Calculated properties

| crystal | symmetry | functional | average imaginary part of the interband relative permittivity (800–2500 nm) |
|---|---|---|---|
| Er2MgGe2 | P4/mbm | DFT (r2SCAN) | 17 |